DFT results

[r²SCAN+rVV10] Rb2NbI4Cl2 (C2/m, No. 12): hole effective mass along [010] = 2.7 m0, effective mass of holes at 18° to the c-axis = 18 m0, effective mass of holes at 18° to the bc-plane normal = 44 m0
[r²SCAN+rVV10] C8H7FO3 (C2): hole effective mass along the a axis = 1.6 m0, hole effective mass along [010] = 3.2 m0